Computed values

According to HSE, the Fᵢ–O_F center in fluorite CaF₂ (in its lowest form at each charge) (remark: the supercell may bias an open shell's anisotropy; not checked against measurements) has a strain derivative of the defect formation energy, dE_f/dε, for biaxial tension in the (001) plane, q = -1, E_F at the VBM of -86 meV/%, a strain derivative of the defect formation energy for uniaxial stress along [110] (tensile strain positive), charge state -1, E_F at the VBM, minimum over defect orientations of -28 meV/% and a max ∂E_form/∂ε for [110] uniaxial stress, tension positive, maximum taken over orientations, charge state q = -1, ε_F = VBM of -16 meV/%.